Simulation summary

amidine formation on Ru(10-11) via Me-amd(ad) + N2H4(ad) → HMe-amd(ad) + NH2NH(ad), HMe-amd: N,N'-dimethylacetamidine, Me-amd: N,N'-dimethylacetamidinate; optB88-vdW//rev-vdW-DF2 (remark: not checked against measurements); reaction energy at infinite separation of the adsorbed species -0.38 eV
the gas-phase dissociative ionization e⁻ + WO(OMe)2 → W(OMe)2⁺ + O + 2 e⁻; ωB97M-V//ωB97X-D3(BJ) (remark: not checked against measurements); thermochemical reaction threshold ΔE(0 K) 13.98 eV
GaN (gallium nitride), H_i–v_N, charge +1, spin 1/2, about Cs symmetry, nucleus: Ga with 1 H at 1.79 Å and 3 N at 1.90 to 1.93 Å, 3.43 Å from the atom with the most spin; HSE06 (remark: this charge is never the stable one; the isotropic part lacks core polarization); gallium-69 contact hyperfine constant 54.1 MHz; ⁶⁹Ga anisotropic hyperfine parameter b (A∥ = a + 2b) 5.99 MHz
a free-standing (0001) film of 6 cation layers cut from wurtzite (P63mc) ZnO, bare, faces named by its polarization as cut; one-shot HSE06 on r2SCAN+rVV10 orbitals and geometries (remark: not checked against measurements; the film left that phase as it relaxed, and what it became depends on the search); surface excess energy per unit area relative to the parent crystal, averaged over both sides 1.664 J m⁻²; relative energy (bulk P63mc wurtzite taken as zero) 312.9 meV per cation
amorphous Al2O3 surface with an OH density of 7.2 nm⁻², reaction O-H* + Mo(MeCp)(CO)2(NO) → O-Mo(CO)2(NO)* + MeCpH (Mo(MeCp)(CO)2(NO) = dicarbonyl(methylcyclopentadienyl)(nitrosyl)molybdenum) at a full inhibitor layer of (dimethylamino)trimethylsilane (bound by SiMe3(NMe2) + H* → SiC3H9* + C2H7N; 2.7 per nm²), less one molecule per cell,, 1.11 nm² cell, gas at 10 Pa; transition-state theory on optB88-vdW//r2SCAN+rVV10 (remark: not checked against measurements; an unconfirmed saddle; one patch of a glass that a learned potential made; the slab has a lower form; with estimated vibrations); log10 of the first-order rate constant for reaction of the adsorbed species, in s⁻¹, at 250 °C -1.0
elementary step AlH(CH3)2F* + * → AlH(CH3)F* + CH3* on Al-terminated RuAl(100); harmonic transition-state theory on rev-vdW-DF2 (remark: this method missed its lab check on barriers; an earlier saddle may be higher); log10(k_1/s⁻¹), forward step, T = 200 °C 6.0; log10(k_1/s⁻¹), forward step, T = 300 °C 7.2; log10(k_1/s⁻¹), forward step, T = 400 °C 8.0; lg(k_rev/s⁻¹) at 300 °C, site-normalised, unit coverages 6.3
EtCOOH adsorbed on Si(100)-(2×1), with one OH and one H on each dimer, and every OH on the same side of the row, coverage 0.85 per nm², intact; RPBE-D3//r2SCAN+rVV10 (remark: not checked against measurements; at best metastable, as a reacted form is lower in r2SCAN+rVV10); E_ads (negative for stable adsorption) -0.63 eV
gas-phase reaction BH2N(C(CH3)(NCH3))(CH3) → CH3NC(CH3)NCH2 + BH3; ωB97M-V//PBE0-D3(BJ) (remark: this method missed its lab check on main-group barriers; the saddle lies below the separated products); ΔH‡(298 K), single step 144.1 kJ mol⁻¹
loss of one I atom from adsorbed SiH2I2 to the Mo(110) surface, leaving SiH2I* and I*; harmonic transition-state theory on rev-vdW-DF2 (remark: this method missed its lab check on barriers; it probably has a faster way to split; no saddle, as the path falls straight to the products; a reactant or product has no intact minimum; further bonds break past the saddle); lg(k_rev/s⁻¹) at 300 °C, site-normalised, unit coverages 9.1
amorphous InGaZnO4 of low density (5.53 g/cm³), O atom (bonded to 2 Ga and 1 Zn; 2.42 Å from the defect) at an O vacancy (charge 0; the missing O was bonded to 1 Ga and 2 Zn; nearest metals Ga at 1.4 Å, Zn at 1.8 Å, Ga at 2.9 Å, Zn at 3.1 Å and Ga at 3.8 Å); r2SCAN (remark: not checked against measurements; a learned potential made the glass; with the core hole its sign may differ); O 1s binding energy shift in the initial-state approximation, relative to the O mean in the pristine film -0.41 eV; O 1s BE shift (initial state only, same atom, defective minus pristine) -0.39 eV
surface reaction Al(C2H5)F2(a) → AlF2(a) + C2H5(a) over Al-terminated TiAl(110) (γ phase); RPBE//rev-vdW-DF2 (remark: this method puts whole depositions too far uphill); reaction energy at infinite separation of the adsorbed species 0.45 eV
ZnMe2 adsorbed on α-cristobalite SiO2(101) with 4.9 single silanols per nm², coverage 0.61 per nm², intact; r2SCAN+rVV10; total Bader charge summed over the adsorbate atoms, net of nuclear charge 0.02 e; ΔE_vac on adsorption -0.05 eV
an isolated pair of neutral Fe and Nb atoms, lowest electronic state found, relative to the separate atoms; scalar-relativistic Hartree-Fock (remark: not checked against measurements); two-body interaction energy at 1.2 Å separation 39.72 eV; two-body interaction energy at 1.3 Å separation 25.97 eV; two-body interaction energy at 1.4 Å separation 17.53 eV; two-body interaction energy at 1.5 Å separation 12.36 eV; two-body interaction energy at 1.6 Å separation 9.006 eV; two-body interaction energy at 1.8 Å separation 4.782 eV
the aqueous cleavage of the In-N bond of In(OH)2(H2O)-NHIn(OH)2(H2O) (a cluster model of InN) by H3PO4, 3 further explicit waters, etchant at 1 mol/L, a path on which the metal first binds the new group; r2SCAN-D4/SMD//B3LYP-D4 (remark: this method missed its lab check; includes the metal's uptake of water; the metal may hold too few waters; forms with a further bridge, which can be much lower, were left out); G(reactant complex) − G(separated reactants) at 25 °C -91.0 kJ mol⁻¹; free energy of the In–O bond-forming transition state TS1 relative to the isolated reactants at 25 °C -54.9 kJ mol⁻¹; Gibbs energy change at 25 °C from the separated reactants to the first intermediate (bond uncleaved, metal bearing a new group other than water) -103.7 kJ mol⁻¹; relative free energy of TS2 at 25 °C (In-O bond formation, separated reactants taken as zero) -74.3 kJ mol⁻¹; Gibbs free energy of the second intermediate (bond intact, new non-water ligand on the metal) relative to the separated reactants at 25 °C -94.1 kJ mol⁻¹; G(TS3, In-N breaking + H transfer) − G(separated reactants) at 25 °C -28.4 kJ mol⁻¹
the gas-phase dissociation RuF3(NH2)⁻ → RuF2(NH2)⁻ + F; ωB97M-V//ωB97X-D3(BJ) (remark: not checked against measurements); fragmentation energy at 0 K 4.93 eV
adsorbate-free Co(0001) surface, ordered monolayer of the amine C12H27N (R-NH2 → RNH2*, R = dodecyl); rev-vdW-DF2 (remark: this kind of calculation missed its lab check); surface density that minimises the energy per adsorbed molecule (3.81, 4.76 and 5.44 compared) 3.81 molecules/nm²